Crystal & Symmetry & Functional & Magnetic moment [μB per atom] \\
\hline
LaYRu$_3$Si$_3$ & P4/nmm, #129 & r2SCAN & 0.00 \\